| Formula | Space group | Case | Functional | Remark | Energy of substitution [eV] |
|---|---|---|---|---|---|
| Hf2ZrS5Se | P3m1 | Sb-on-Se substitution, 1 out of 4 | r²SCAN+D3(BJ) | - | 2.81 |
| In2PO5 | P-1 | F substituting for O (site 3 of 5), 1 in 20 | r²SCAN | doubtful: it includes the strain energy of another functional's geometry | 1.53 |